[PBE+D3(BJ)] TaTi3Se8 (space group P-3m1, no. 164): cell length a = 3.472 Å, c-axis lattice parameter = 23.66 Å, crystal density = 6.429 g/cm3, nearest-neighbor distance averaged over all atoms = 2.554 Å